Simulation summary

compound  symmetry  system  lab value  method  remark  result
Cl4 K2 Pt1  P4/mmm, #123  -  -  rVV10  -  calculated band gap 1.66 eV
Mo3Ag  P2/m  -  -  EAM (force field)  -  volume 16.4 Å³ per atom
Ca1 Zn1  Pm3̄m, #221  -  -  LDA (VWN)  -  density of states within about 0.2 eV of the Fermi level 0.688 states/eV per atom; mean Fermi velocity 5.963 10⁵ m/s; Drude plasma energy (mean over directions) 5.737 eV; resistivity times mean free path, ρλ (mean over directions) 10.85 10⁻¹⁶ Ω m²
Nb1 S2 Se6 W3  P3m1, #156  -  -  r2SCAN+D3(BJ)+SOC  -  volume 20.2 Å³ per atom
RbK3Cu4O4  Imm2  -  -  HSE06 hybrid DFT  -  density 3.180 g/cm³; mean distance to the nearest neighbour 2.121 Å; lattice constant a 5.235 Å; lattice constant b 10.12 Å; lattice constant c 10.27 Å; mean distance from K to its 2 nearest neighbours 2.720 Å
Ca1 F6 Pd1  Fm3̄m, #225  -  -  EV93  doubtful  mean electron mass 1.76 electron masses
hR24-WB₃  -  -  -  DFT (PBEsol)  -  volume 9.1 Å³ per atom
Cu4 Pt1  I4/m, #87  -  -  EAM (force field)  -  elastic constant C44 85.36 GPa; Poisson's ratio (Hill average) 0.339; longitudinal speed of sound in a polycrystal 4.242 km/s; transverse speed of sound in a polycrystal 2.095 km/s; elastic Debye temperature 308.2 K
Ag1 Cl1 Cs2  P4/mmm, #123  -  -  DFT (PBEsol)  -  mean electron mass 0.35 electron masses
As2 H2 O6 Zr1  P3̄m1, #164  on the lattice of H2P2ZrO6  -  rVV10  -  lowest optical phonon at the zone centre (negative if imaginary) -156.2 cm⁻¹
Br1 Cl1 I4  P1, #1  -  -  r2SCAN meta-GGA  doubtful  mean electron mass 1.77 electron masses
Mg1 N2 Ta1  R3̄m, #166  -  -  SG4  -  energy of formation -1.15 eV per atom
CuAu-ordered CuAlSe₂  -  +1.6% uniaxial strain along [110], other dimensions held  -  DFT-LDA  -  energy relative to the unstrained cell 1.245 meV/atom; uniaxial stress, positive in tension 1.231 GPa
As1 In4 P2 Sb1  P4̄m2, #115  -  -  r2SCAN meta-GGA  -  density 5.211 g/cm³; mean distance to the nearest neighbour 2.621 Å; lattice constant a 4.327 Å; lattice constant c 12.22 Å; mean distance from the In site to its 4 nearest neighbours 2.650 Å
Al2 Ga1 V3 Zn6  C2/m, #12  -0.75% biaxial strain in the (001) plane  -  PET-OMat-S (machine-learned potential)  -  volume 14.0 Å³ per atom
CuPS  Pmn21  -  -  r2SCAN meta-GGA  -  lowest optical phonon at the zone centre (negative if imaginary) 101.2 cm⁻¹
Se3 Te1 Zn4  Pmm2, #25  -  -  DFT (PBEsol)  -  energy of formation -0.59 eV per atom
InAl2NAs2  Cm  at 4 GPa  -  DFT-LDA  -  density of states within about 0.2 eV of the Fermi level 0.084 states/eV per atom
Ca2 O6 Ru1 Zn1  I4/m, #87  -  -  PBEsol+SOC  -  density of states within about 0.2 eV of the Fermi level 0.373 states/eV per atom; largest spin moment on one atom 1.255 μB; largest orbital moment on one atom, in size 0.034 μB
CdZn2Te3  Cc  -0.75% biaxial strain in the (001) plane  -  r2SCAN meta-GGA  -  static permittivity 10.6
Co1 Ni1 Sn4  P4/mmm, #123  -  -  r2SCAN meta-GGA  -  resistivity from phonons at 300 K (in the basal plane) 9.072 μΩ cm; resistivity from phonons at 300 K (along c) 10.37 μΩ cm; electron-phonon coupling constant λ 0.198; electrons' mean free path at 300 K 19.32 nm
LiTaRuPb  F-43m  -  -  DFT (PBEsol)  -  volume 15.9 Å³ per atom
Cd3 S1 Se4 Zn2  Imm2, #44  -0.75% biaxial strain in the (001) plane  -  r2SCAN meta-GGA  without LO-TO splitting  top optical phonon 287 cm⁻¹
Bi2 O2 Se1  I4/mmm, #139  -  -  PBE0  -  calculated band gap 1.76 eV
Cd2 S4 Te1 Zn3  R3m, #160  on the lattice of Mg2Zn3S4Te  -  HISS  -  calculated smallest direct gap 0.857 eV
Ge4 Hf3 Sb4 Zr1  I4mm, #107  -  -  DFT-LDA  -  volume 20.0 Å³ per atom
Al3 As6 Ga2 In1  P3m1, #156  -  -  HISS  -  volume 23.4 Å³ per atom
Heusler Co₂MnGa  Fm3̄m, #225  -  ordered moment 3 μB (L21, for Mn)  r2SCAN+SOC  -  density of states within about 0.2 eV of the Fermi level 0.688 states/eV per atom; largest spin moment on one atom 3.039 μB; largest orbital moment on one atom, in size 0.013 μB
Cd3 Mg2 S3 Se2  R3m, #160  +3% biaxial strain in the (0001) plane  -  PET-MAD-S 1.6+D3(BJ) (machine-learned potential)  -  lowest optical phonon at the zone centre (negative if imaginary) 30.43 cm⁻¹
Ba5SeS3Te  Cm  -  -  rev-vdW-DF2  doubtful  mean electron mass 0.41 electron masses
Ge3 O8 Sn1  P2/m, #10  -  -  r2SCAN meta-GGA  -  elastic Debye temperature 696.6 K
Ge2 Si3 Sn5  Imm2, #44  -1.6% biaxial strain in the (100) plane  -  r2SCAN meta-GGA  -  volume 27.2 Å³ per atom